Crystal, Symmetry, Method, Calculated density [g/cm3], Formation energy with respect to competing phases [meV per atom], E_coh [eV/atom], Density of states at the Fermi energy [per eV per atom]
Al5CoSc, #139, DFT (r2SCAN), 3.53, 68, 4.22, 0.46